amorphous InGaZnO4 with a low mass density of 5.53 g cm⁻³, In atom (bonded to 4 O; to 5 O without the defect; 3.86 Å from the defect) at interstitial H (charge -1; as H on metal; nearest metals Ga at 1.6 Å, Zn at 1.7 Å, Ga at 3.1 Å, Ga at 3.1 Å and Ga at 3.1 Å) | DFT-r2SCAN (remark: such values missed their lab check, which had only other elements; a learned potential made the glass; usually not the lowest form at this charge) | quadrupole coupling C_Q of ¹¹⁵In 267 MHz | field-gradient asymmetry η 0.85